Calculated properties

formula; space group; case; theory; remark; valence band maximum below the vacuum level [eV]
SrS3; Aea2; (011) surface, ending in S over 2 S, from the bulk band edges; r2SCAN+rVV10; -; 4.6
orthorhombic Bi₂O₆Se; Ccce; (110) face, O termination above Bi, from the bulk band edges; r2SCAN; -; 6.8
monoclinic VSiO₃; C2/c; (110) face, O termination above V, from the bulk band edges; HSE06; -; 4.8
orthorhombic CaSi₂B₂O₈; Pnma; (001) face, CaB₂O₃ termination above 2 O, from the bulk band edges; HSE06; -; 8.5
orthorhombic BaSiN₂; Cmce; (010) face, Ba termination above 2 N, from the bulk band edges; r2SCAN; The ionisation energy lies outside the usual range, so it may be wrong; 1.6
orthorhombic CuYCaS₃; Cmcm; (010) face, Ca termination above 2 S, from the bulk band edges; HSE06; -; 4.0
β-iron tetraphosphide; -; (001) face, P termination above P and Fe, from the bulk band edges; r2SCAN; -; 5.9
monoclinic Ba₂MnP₂O₈; P2₁/c; (001) face, O termination above Ba and PO₂, from the bulk band edges; HSE06; -; 5.3